Simulation summary

Formula & Space group & Functional & Volume [Å^3/atom] \\
\hline
rhombohedral PtAg3Cu4 & #160 & EAM (force field) & 14 \\
cubic SrLi & #221 & PBE+D3 & 38 \\
hexagonal TiSiC2 & #186 & PET-OMat-S+D3(BJ) (machine-learned potential) & 12 \\
WMo & Pmm2 & EAM (force field) & 16 \\